Calculated properties

| formula | space group | case | functional | λe-ph | electronic mean free path at T = 300 K [nm] |
|---|---|---|---|---|---|
| ScHfIrAg | F-43m | lattice fixed to that of ScHfIrRh | PBEsol | 0.649 | 3.301 |
| WMoCo2 | Cmmm | - | r2SCAN | 0.270 | 12.25 |
| VW | Cmmm | - | PBEsol | 0.382 | 9.239 |
| Sc3MgO | Pm-3m | lattice fixed to that of Sc3ZnO | r2SCAN | 0.192 | 9.534 |
| MgNiCu | Imma | - | r2SCAN | 0.187 | 13.23 |
| LiRhAl2 | Fm-3m | - | PBEsol | 0.380 | 10.62 |
| WNi2 | Cmcm | - | r2SCAN | 0.194 | 10.54 |
| La4Se3S | Pm-3m | on the lattice of Y4Se3S | r2SCAN | 0.381 | 9.188 |